DFT results

r2SCAN+rVV10 gives a top Zr atom (originally bonded to 6 F; already out on the surface, 6.4 Å from its lattice site) carrying 2 OH (the surface has 2 F fewer) on F-terminated m-ZrO2(-111) (18.0 F nm⁻²) (in a rebuilt form of the surface, 1.33 nm² cell) (remark: a state may be metastable; includes a rearrangement of the surface; the surface has many rebuilt forms, and lower ones may exist; the surface is metastable, as it has a lower form) a Bader partial charge on the zirconium atom of 2.80 e, a Q_Bader(ligands, total) of -1.27 e, an outward relaxation of the Zr atom of -2.73 Å, a shortest bond length between the Zr atom and the surface of 2.05 Å and a number of bonds anchoring the zirconium atom to the surface that remain of 5. r2SCAN+rVV10 gives a Zr-on-Pb substitution in rock-salt lead selenide [Fm-3m, No. 225] a Bader charge on Zr for defect charge state q = +2 of 2.04 e. r2SCAN+rVV10 predicts that the added Zr atom (originally bonded to 6 F) carrying 2 THF on β-ZrF4(100) with one added ZrF4 unit (1.54 nm² cell) (remark: a state may be metastable) has a Bader partial charge on the zirconium atom of 2.86 e, a Q_Bader(ligands, total) of 0.26 e, an outward relaxation of the Zr atom of 0.09 Å, a shortest bond length between the Zr atom and the surface of 2.05 Å and a number of bonds anchoring the zirconium atom to the surface that remain of 4.